First-principles data

We ran LC-ωPBE-D3(BJ)/SMD//B3LYP-D4 on Si–O bond cleavage in the low-k organosilicate cluster model Si(OSiH<sub>3</sub>)<sub>2</sub>(CH<sub>3</sub>)–OSiH<sub>3</sub> by F⁻ with NH<sub>4</sub>⁺ in aqueous solution (3 further explicit waters, etchant at 1 mol/L, its parts already together, associative path) (remark: this method missed its lab check) and found that its Gibbs energy of the reactant complex relative to the separated reactants (25 °C) is 34.2 kJ/mol, its Gibbs energy of the first transition state relative to the separated reactants (Si-F forms, 25 °C) is 62.7 kJ/mol, its Gibbs energy of the intermediate relative to the separated reactants (adduct, 25 °C) is 55.3 kJ/mol, its Gibbs energy of the second transition state relative to the separated reactants (Si-O breaks, 25 °C) is 81.8 kJ/mol and its Gibbs energy of the product complex relative to the separated reactants (25 °C) is 62.4 kJ/mol.

When the attack by water, facilitated by aqueous H<sub>2</sub>PO<sub>4</sub>⁻, that cleaves the Si–N linkage of a Si(OH)<sub>3</sub>-N(SiH<sub>3</sub>)<sub>2</sub> cluster representing silicon nitride (3 further explicit waters, etchant at 1 mol/L, associative path) is calculated with ωB97M-V/SMD//B3LYP-D4 (remark: this method missed its lab check), the Gibbs energy of the reactant complex relative to the separated reactants (25 °C) is 5.8 kJ/mol, the Gibbs energy of the first transition state relative to the separated reactants (Si-O forms, 25 °C) is 82.3 kJ/mol, the Gibbs energy of the intermediate relative to the separated reactants (adduct, 25 °C) is 70.1 kJ/mol and the Gibbs energy of the product complex relative to the separated reactants (25 °C) is -20.5 kJ/mol.

We ran r2SCAN-D4/SMD//B3LYP-D4 on the aqueous cleavage of the Ge-O bond of Ge(OH)3-OSiH3 (a cluster model of SiGe's oxide) by HF2⁻ with NH4⁺ (3 further explicit waters, etchant at 1 mol/L, its parts already together, associative path) (remark: this method missed its lab check) and found that its Gibbs energy of the reactant complex relative to the separated reactants (25 °C) is 7.1 kJ/mol, its Gibbs energy of the first transition state relative to the separated reactants (Ge-F forms, 25 °C) is 24.1 kJ/mol, its Gibbs energy of the first intermediate relative to the separated reactants (adduct, 25 °C) is -0.9 kJ/mol, its Gibbs energy of the second intermediate relative to the separated reactants (adduct, 25 °C) is 10.3 kJ/mol and its Gibbs energy of the product complex relative to the separated reactants (25 °C) is -13.2 kJ/mol.

We ran LC-ωPBE-D3(BJ)/SMD//B3LYP-D4 on silicon–chlorine bond scission in SiH<sub>3</sub>-Cl on reaction with OH⁻ under aqueous conditions (3 further explicit waters, etchant at 1 mol/L, direct path with no adduct) (remark: this method missed its lab check) and found that its Gibbs energy of the reactant complex relative to the separated reactants (25 °C) is 33.5 kJ/mol and its Gibbs energy of the product complex relative to the separated reactants (25 °C) is -81.3 kJ/mol.

We ran ωB97M-V/SMD//B3LYP-D4 on the aqueous cleavage of the Si-O bond of SiH(OSiH3)2-OSiH3 (a cluster model of hydrogen silsesquioxane) by water (helped by H3PO4) (3 further explicit waters, etchant at 1 mol/L, associative path) (remark: this method missed its lab check) and found that its Gibbs energy of the reactant complex relative to the separated reactants (25 °C) is 28.1 kJ/mol, its Gibbs energy of the first transition state relative to the separated reactants (Si-O forms, 25 °C) is 68.8 kJ/mol, its Gibbs energy of the intermediate relative to the separated reactants (adduct, 25 °C) is 67.6 kJ/mol, its Gibbs energy of the second transition state relative to the separated reactants (Si-O breaks and 2 H transfers, 25 °C) is 81.1 kJ/mol and its Gibbs energy of the product complex relative to the separated reactants (25 °C) is 31.0 kJ/mol.

We ran PBE0-D3(BJ)/SMD//B3LYP-D4 on the aqueous cleavage of the Si-O bond of Si(OSi(OH)3)2F-OSi(OH)3 (a cluster model of SiO2) by OH⁻ (3 further explicit waters, etchant at 1 mol/L, associative path) (remark: this method missed its lab check) and found that its Gibbs energy of the reactant complex relative to the separated reactants (25 °C) is -57.8 kJ/mol, its Gibbs energy of the first transition state relative to the separated reactants (Si-O forms and H transfer, 25 °C) is 4.3 kJ/mol, its Gibbs energy of the intermediate relative to the separated reactants (adduct, 25 °C) is -32.2 kJ/mol, its Gibbs energy of the second transition state relative to the separated reactants (Si-O breaks, 25 °C) is -7.0 kJ/mol and its Gibbs energy of the product complex relative to the separated reactants (25 °C) is -49.8 kJ/mol.

We ran r2SCAN-D4/SMD//B3LYP-D4 on the aqueous cleavage of the Ga-O bond of Ga(OH)F(H2O)-OGa(OH)2(H2O) (a cluster model of Ga2O3) by water (3 further explicit waters, in pure water, hydrolysis) (remark: this method missed its lab check; includes the metal's uptake of water; the metal may hold too few waters; forms with a further bridge, which can be much lower, were left out) and found that its Gibbs energy of the reactant complex relative to the separated reactants (25 °C) is -21.4 kJ/mol, its Gibbs energy of the transition state relative to the separated reactants (Ga-O breaks, 25 °C) is 5.4 kJ/mol and its Gibbs energy of the product complex relative to the separated reactants (25 °C) is -14.4 kJ/mol.

We ran PBE0-D3(BJ)/SMD//B3LYP-D4 on the breaking of the Si-O bond in a cluster model of SiO<sub>2</sub>, Si(OSiH<sub>3</sub>)<sub>3</sub>-OSiH<sub>3</sub>, on reaction with H<sub>3</sub>PO<sub>4</sub> in the aqueous phase (3 further explicit waters, etchant at 1 mol/L, associative path) (remark: this method missed its lab check) and found that its Gibbs energy of the reactant complex relative to the separated reactants (25 °C) is 28.1 kJ/mol, its Gibbs energy of the first intermediate relative to the separated reactants (adduct, 25 °C) is 65.6 kJ/mol, its Gibbs energy of the second transition state relative to the separated reactants (H transfer, 25 °C) is 72.6 kJ/mol, its Gibbs energy of the second intermediate relative to the separated reactants (adduct, 25 °C) is 75.1 kJ/mol and its Gibbs energy of the product complex relative to the separated reactants (25 °C) is 32.1 kJ/mol.

When the oxidation of the Ge-Ge bond in the SiGe cluster model Ge(GeH<sub>3</sub>)(SiH<sub>3</sub>)(OH)-GeH<sub>3</sub> by aqueous H<sub>2</sub>O<sub>2</sub> (3 further explicit waters, etchant at 1 mol/L, multistep oxidation) is calculated with LC-ωPBE-D3(BJ)/SMD//B3LYP-D4 (remark: this method missed its lab check), the Gibbs energy of the reactant complex relative to the separated reactants (25 °C) is 18.8 kJ/mol, the Gibbs energy of the intermediate relative to the separated reactants (adduct, 25 °C) is 114.8 kJ/mol, the Gibbs energy of the second transition state relative to the separated reactants (Ge-O forms, Ge-Ge breaks, O-O breaks and H transfer, 25 °C) is 172.0 kJ/mol and the Gibbs energy of the product complex relative to the separated reactants (25 °C) is -347.8 kJ/mol.

We ran PBE0-D3(BJ)/SMD//B3LYP-D4 on the Ge–H oxidation reaction of GeH(GeH<sub>3</sub>)(OH)-H (a model cluster for germanium) with the HO<sub>2</sub>⁻ ion in aqueous solution (3 further explicit waters, etchant at 1 mol/L, multistep oxidation) (remark: this method missed its lab check) and found that its Gibbs energy of the reactant complex relative to the separated reactants (25 °C) is 10.4 kJ/mol, its Gibbs energy of the intermediate relative to the separated reactants (adduct, 25 °C) is 18.7 kJ/mol, its Gibbs energy of the second transition state relative to the separated reactants (H-O forms, Ge-H breaks and O-O breaks, 25 °C) is 99.2 kJ/mol and its Gibbs energy of the product complex relative to the separated reactants (25 °C) is -358.0 kJ/mol.

We ran LC-ωPBE-D3(BJ)/SMD//B3LYP-D4 on the aqueous Ti(OH)<sub>2</sub>F-OTi(OH)<sub>3</sub> + HF<sub>2</sub>⁻ reaction (Ti–O cleavage, TiO<sub>2</sub> cluster model) (3 further explicit waters, etchant at 1 mol/L, a path on which the metal first binds the new group) (remark: this method missed its lab check; includes the metal's uptake of water; the metal may hold too few waters; forms with a further bridge, which can be much lower, were left out) and found that its Gibbs energy of the reactant complex relative to the separated reactants (25 °C) is 8.5 kJ/mol, its Gibbs energy of the first transition state relative to the separated reactants (Ti-F forms and H transfer, 25 °C) is 17.9 kJ/mol, its Gibbs energy of the first intermediate relative to the separated reactants (with the bond whole and a new group other than water on the metal, 25 °C) is -35.6 kJ/mol, its Gibbs energy of the second transition state relative to the separated reactants (Ti-F forms, 25 °C) is -6.2 kJ/mol, its Gibbs energy of the second intermediate relative to the separated reactants (with the bond whole and a new group other than water on the metal, 25 °C) is -57.3 kJ/mol and its Gibbs energy of the third transition state relative to the separated reactants (Ti-O breaks, 25 °C) is -3.4 kJ/mol.

When the aqueous oxidation of the Ge-Si bond of Ge(SiH3)(OH)2-SiH3 (a cluster model of SiGe) by H2O2 (3 further explicit waters, etchant at 1 mol/L, multistep oxidation) is calculated with ωB97M-V/C-PCM//B3LYP-D4 (remark: this method missed its lab check), the Gibbs energy of the reactant complex relative to the separated reactants (25 °C) is 14.8 kJ/mol, the Gibbs energy of the first transition state relative to the separated reactants (Si-O forms and 2 H transfers, 25 °C) is 86.0 kJ/mol, the Gibbs energy of the first intermediate relative to the separated reactants (with the bond whole, 25 °C) is 77.8 kJ/mol, the Gibbs energy of the second transition state relative to the separated reactants (Ge-Si breaks, 25 °C) is 77.8 kJ/mol, the Gibbs energy of the second intermediate relative to the separated reactants (with the bond broken and nothing in its place, 25 °C) is 20.6 kJ/mol and the Gibbs energy of the third transition state relative to the separated reactants (Ge-O forms, O-O breaks and 2 H transfers, 25 °C) is 55.5 kJ/mol.